Computed values

crystal  space group  system  theory  remark  result
iridium oxide IrO2  P4_2/mnm  neutral vacant O site, Ir-rich environment, 24 atoms per supercell  LDA  doubtful: it includes the strain energy of another functional's geometry  defect formation energy 2.83 eV
intermetallic MgLaNi2Ga2  P-3m1  -  PBEsol  -  density of states within about 0.2 eV of the Fermi level 0.619 states/eV per atom; shear modulus (Hill average) 39.85 GPa; Young's modulus (Hill average) 104.4 GPa; elastic constant C11 172.8 GPa; elastic constant C12 64.37 GPa; elastic constant C13 54.82 GPa
strontium indium oxide Sr2In2O5  -  (100)-oriented slab, ~14 Å thick, indexed on the ordered crystal's axes  rev-vdW-DF2  -  ionization potential 4.31 eV
epsilon-InSe  P-6m2  Fe incorporated on the Se sublattice (site 1 of 2), Fe doping level: 25%  r2SCAN+SOC  doubtful: the moment doesn't fit the electron count, so bands are partly filled on this k-mesh  net spin moment of the cell 2.653 μB; largest spin moment on one atom 2.967 μB; largest orbital moment on one atom, in size 0.075 μB
InGa3Se4Te2  Cm  S substituting for Te (next to 3 Ga), 16.7% S  vdW-DF2  -  calculated widest gap near the Fermi level 0.397 eV; calculated gap between filled and empty levels 0.397 eV
La2SeSTe4  -  2D sheet  PBEsol  -  density of states within about 0.4 eV of the Fermi level 0.173 states/eV per atom
Sc4P3Te  P6_3/mmc  Se incorporated on the P sublattice (site 1 of 2), 1/18 substitution  PBEsol  -  density of states within about 0.4 eV of the Fermi level 0.290 states/eV per atom
NbPt2S3Te3  Cm  -  rev-vdW-DF2  -  energy of formation -0.41 eV per atom
PdSbF6  Fm-3m  Bi substituting for Sb, 1 in 4  r2SCAN+SOC  -  density of states within about 0.4 eV of the Fermi level 0.408 states/eV per atom
intermetallic Sc3Zr(11-20) slab  P-6m2  8.1 Å thick  LDA  doubtful: it includes the strain energy of another functional's geometry  surface energy 1.52 J/m²
intermetallic V9MoW  Cm  -  r2SCAN  -  mean distance from Mo to its 8 nearest neighbours 2.616 Å; mean distance from W to its 8 nearest neighbours 2.621 Å
intermetallic VCr2Rh5  I4/mmm  -  SevenNet-0 (machine-learned potential)  -  shear modulus (Hill average) 55.99 GPa; Young's modulus (Hill average) 155.8 GPa; elastic constant C11 348.7 GPa; elastic constant C12 127.4 GPa; elastic constant C13 227.8 GPa; elastic constant C33 289.1 GPa
Ga2STe2(1 0 0) slab  Imm2  6.2 Å thick  HSE06  -  ionization potential 6.05 eV
indium gallium aluminum nitride InGa5Al2N8  C222  neutral vacant Ga site (site 2 of 3), 32-atom supercell, elemental reference states  SevenNet-l3i5 (machine-learned potential)  -  defect formation energy 7.12 eV
Y3Sn7  Cmmm  neutral Sn vacancy (site 2 of 4), 30-atom cell  HSE06  -  density of states within about 0.4 eV of the Fermi level 0.382 states/eV per atom
calcium ruthenium iridium silicide Ca2RuIr3Si4  P-4m2  Pd incorporated on the Ru sublattice, 1/4 substitution  MS0  doubtful: it includes the strain energy of another functional's geometry  substitution energy -0.51 eV
ZrTi2PdNi3P4  Pm  -  PBEsol  -  energy of formation -1.01 eV per atom
HfZrS2Se2  C2/m  sheet, 1 layer  rVV10  -  hole mass (harmonic mean over directions) 0.221 m_e
Ca2N2I(0 1 0) slab  C2/c  8.1 Å thick  HSE06  -  calculated smallest direct gap 1.630 eV
PdAu2Sn4  C2/m  (010) surface, 4.2 Å film  r2SCAN+SOC  doubtful: it includes the strain energy of another functional's geometry  surface energy 0.70 J/m²
HfTiSSe3  Pm  -  rVV10  -  density of states within about 0.2 eV of the Fermi level 0.157 states/eV per atom
intermetallic Sc4Zn3Al(11-20) slab  R-3m  4.7 Å thick  PBEsol  -  surface energy 1.48 J/m²
Sn3Si2  Cm  neutral Si vacancy (site 2 of 4), 30-atom cell, Si-rich  MS1  doubtful: it includes the strain energy of another functional's geometry  defect formation energy 1.79 eV
intermetallic Zr5Ru6Al  Immm  neutral Ru antisite on the Zr site (site 3 of 3), 24-atom supercell, elemental reference states  rev-vdW-DF2  doubtful: it includes the strain energy of another functional's geometry  defect formation energy 2.86 eV
intermetallic CrRh2(0001) slab  P6_3/mmc  6.4 Å thick  PBEsol  -  surface energy 1.72 J/m²
magnesium mercury zinc sulfide MgHg2Zn2S5  R3m  neutral vacant S site (site 1 of 5), periodic cell with 30 atoms  r2SCAN  -  calculated widest gap near the Fermi level 0.593 eV; calculated gap between filled and empty levels 0.593 eV
Ba2Sr4Te5S  P-1  -  r2SCAN  -  bulk modulus 35 GPa
KNaLiRhH6  F-43m  -  PBEsol  -  density 2.815 g/cm³; mean distance to the nearest neighbour 1.907 Å; lattice constant a 7.488 Å; mean distance from Na to its 12 nearest neighbours 2.655 Å; mean distance from K to its 12 nearest neighbours 2.655 Å
yttrium scandium indium nitride YScIn2N4  Cmmm  O incorporated on the N sublattice (next to 4 In, 1 Sc and 1 Y), 1/16 substitution  PBEsol  -  density of states within about 0.4 eV of the Fermi level 0.074 states/eV per atom
Ag2SiS3  Cmc2_1  -  r2SCAN  -  lattice constant a 11.55 Å; lattice constant b 7.051 Å; lattice constant c 6.283 Å
Pb5SnS2Te4  Pm  -  PBEsol  -  calculated widest gap near the Fermi level 0.245 eV; calculated gap between filled and empty levels 0.245 eV
GaAl6PAs6  R3m  neutral P self-interstitial, periodic cell with 42 atoms  LDA  doubtful  net spin moment of the cell 0.000 μB; largest spin moment on one atom 0.000 μB